First-principles data

We ran r2SCAN on Mn in Al at 900 K and found that its free energy of segregation to grain boundaries is -0.109 eV, its segregation energy at the deepest site is -0.162 eV and its volume added per dissolved atom is -4.150 Å³.